Computed values

compound	case	functional	effective coordination number of aluminum	average first-shell bond length of Al [angstrom]	effective coordination number of hafnium	average first-shell bond length of Hf [angstrom]	effective coordination number of zirconium	average first-shell bond length of Zr [angstrom]
antipolar orthorhombic (Pbca) Hf0.5Zr0.5O2 with Al on 6.25% of the cation sites and Cl on 3.12% of the anion sites	stress-free, one quasi-random Hf15Zr15Al2O62Cl2 cell	r²SCAN+rVV10	4.2	1.857	6.6	2.132	6.6	2.148